First-principles data

PBEsol ΔSCF on r2SCAN+rVV10 geometries predicts that an N atom (bonded to 2 C, and to Si of the surface) of intact adsorbed pyridine on a-Si$_{3}$N$_{4}$ with 4.3 NH$_{2}$/nm² and 4.3 NH/nm² (coverage 0.86 per nm²) (remark: its lab check passed, but had no case like this; one small patch, and a learned potential made the glass; the surface is metastable, as it has a lower form; less sure, as electrons probably drifted into a level that the hole pulls down) has a core-level N 1s binding energy (from the vacuum level of the adsorbate-free surface, calibrated to one measured line) of 404.18 eV and a core-level N 1s binding-energy shift (relative to the substrate's own line) of 3.02 eV. PBEsol ΔSCF on r2SCAN+rVV10 geometries predicts that an N atom (in C2H6N; bonded to 2 C, and to Si of the surface) of reacted Sn(NMe2)4 (split into C7H21N3Sn (with CH3 from the slab, with no bond to the surface) and C2H6N (on Si)) on α-cristobalite-type SiO$_{2}$(101) with 4.9 CH$_{3}$/nm² attached to surface silicon atoms (coverage 0.61 per nm²) (remark: its lab check passed, but had no case like this; other products may be lower) has a core-level N 1s binding energy (from the vacuum level of the adsorbate-free surface, calibrated to one measured line) of 403.22 eV.